Crystal & Symmetry & Theory & Remark & Result \\
\hline
1L-SnSe$_{2}$/1L-WSi$_{2}$N$_{4}$ & - & r²SCAN+rVV10 with HSE06 band edges & unreliable, as it has next to no gap; this method failed a lab check: barrier for holes & valence-band offset (WSi$_{2}$N$_{4}$ minus SnSe$_{2}$) 0.788 eV \\
Fm-3m YN(100) on P42/nmc ZrO2(001), fit 3 & - & r²SCAN+rVV10 with HSE06 band edges & - & valence-band offset (YN minus ZrO$_{2}$) 2.54 eV; conduction-band offset (YN minus ZrO$_{2}$) -2.09 eV \\
Cd0.1875Mg0.8125S0.6875Te0.3125/Hg0.375Zn0.0625Mg0.5625Se on Cd0.375Mg0.625Se(001) & - & HSE06 + spin-orbit coupling & - & conduction-band offset (Hg$_{0.375}$Zn$_{0.0625}$Mg$_{0.5625}$Se minus Cd$_{0.1875}$Mg$_{0.8125}$S$_{0.6875}$Te$_{0.3125}$) -1.05 eV; valence-band offset (Cd$_{0.1875}$Mg$_{0.8125}$S$_{0.6875}$Te$_{0.3125}$ minus Hg$_{0.375}$Zn$_{0.0625}$Mg$_{0.5625}$Se) 0.198 eV; theoretical bandgap of Cd$_{0.1875}$Mg$_{0.8125}$S$_{0.6875}$Te$_{0.3125}$ 2.54 eV; theoretical bandgap of Hg$_{0.375}$Zn$_{0.0625}$Mg$_{0.5625}$Se 1.69 eV \\
LaSnBi & P4/nmm & r2SCAN meta-GGA & - & net magnetic moment μ 0.0 μB per atom \\
Fm$\bar{3}$m ZrO$_{2}$(111)/F$\bar{4}$3m GaN(110) & - & r²SCAN+rVV10 & - & work of interfacial separation 1.96 J/m²; minimum interfacial distance 1.87 Å; interface dipole (ID) -0.185 eV \\
Ge$_{1-x}$Sn$_{x}$ (x = 0.09375)/Hg$_{x}$Zn$_{1-x}$Se (x = 0.1875) interface, (110) orientation, at the in-plane lattice constant of GaAs & - & HSE06 + spin-orbit coupling & - & valence-band offset (Ge$_{0.90625}$Sn$_{0.09375}$ minus Hg$_{0.1875}$Zn$_{0.8125}$Se) 1.34 eV; theoretical bandgap of Ge$_{0.90625}$Sn$_{0.09375}$ 0.366 eV; theoretical bandgap of Hg$_{0.1875}$Zn$_{0.8125}$Se 1.66 eV \\
I4/mmm Ca$_{4}$Sb$_{2}$O(001)/Fd$\bar{3}$m Ge(100) heterojunction, fit 2 & - & r²SCAN+rVV10 with HSE06 band edges & - & valence-band offset (Ca$_{4}$Sb$_{2}$O minus Ge) -0.184 eV; conduction-band offset (Ca$_{4}$Sb$_{2}$O minus Ge) 0.509 eV \\
Au(111) on NaTaO3(010) (orthorhombic perovskite structure) & - & r²SCAN+rVV10 & - & vertical distance across the interface 2.43 Å \\
Pm$\bar{3}$m NbIr$_{3}$(100)/P$\bar{4}$3m Cu$_{3}$VSe$_{4}$(100) & - & r²SCAN+rVV10 & this method failed a lab check: work of separation & work of interfacial separation 2.07 J/m² \\
zinc-blende CdS & F-43m & r²SCAN+rVV10 & - & exothermicity of the reaction with Mg(s) 1.83 eV per Mg atom; relative mass increase Δm/m$_{0}$ for the first Mg uptake step 16.8 % \\
P$\bar{4}$m2 AlInAs$_{2}$(112) [zincblende (110)] contacted by P6/mmm YSi$_{2}$(10$\bar{1}$0), fit 2 & - & r²SCAN+rVV10 with HSE06 band edges & this method failed a lab check: a barrier's change between two metals on one substrate & n-type barrier height 0.480 eV; p-type barrier height 0.918 eV \\
R3m NiS(11-20) on Fm-3m ZrN(100) & - & r²SCAN+rVV10 & - & work of interfacial separation 2.21 J/m²; minimum interfacial distance 1.96 Å; contact potential difference 3.61 eV \\